DFT results

Formula, Case, Theory, Remark, Binding energy E_b of the fluorine 1s level with respect to the vacuum level of the surface without adsorbates (calibrated to one measured line) [eV]
hydroxyl-covered monoclinic HfO₂(1̄11) with OH densities of 2.3 nm⁻² (terminal) and 2.3 nm⁻² (bridging), "F atom (bonded to Hf of the surface; accepting an H bond from O; one of 2 alike) of reacted F2 (split into 2 × F (on Hf)), coverage 0.76 per nm²", r²SCAN ΔSCF on r²SCAN+rVV10 geometries, "its lab check passed, but had no case like this; other products may be lower", 689.19
amorphous SiO₂ with 4.1 OH groups/nm², "F atom (bonded to O of the surface) of reacted F2 (split into F (on Si) and FHO (with OH from the slab, with no bond to the surface)), coverage 0.69 per nm²", HSE06 ΔSCF on r²SCAN+rVV10 geometries, "its lab check passed, but had no case like this; one small patch, and a learned potential made the glass; the surface is metastable, as it has a lower form; other products may be lower; less sure, as electrons probably drifted into a level that the hole pulls down", 693.19
F-covered Si(100)-p(2×1) with all dimers doubly occupied (one F per dimer Si), "surface F atom (bonded to Si, and to Al of the adsorbate; level with the adsorbate-free surface's top heavy atom) beside reacted AlMe2Cl (split into CH3AlClF (with F from the slab, on F) and CH3 (on Si)), coverage 0.85 per nm²", r²SCAN ΔSCF on r²SCAN+rVV10 geometries, "its lab check passed, but had no case like this; other products may be lower", 693.36
amorphous InGaZnO₄ with 6.9 OH groups/nm², "F atom (bonded to Ga of the surface; accepting an H bond from O) of reacted HF (split into F (on Ga) and H (on O)), coverage 0.86 per nm²", PBEsol ΔSCF on r²SCAN+rVV10 geometries, "its lab check passed, but had no case like this; one small patch, and a learned potential made the glass; the surface is metastable, as it has a lower form; other products may be lower", 689.20